DFT results

ordered Mg0.5Hg0.5Te0.75Se0.25 (Cm) by optB86b-vdW (remark: doubtful: it includes the strain energy of another functional's geometry) => energy of mixing from MgHgSe2 and MgHgTe2 in the Cm structure -11.65 meV/atom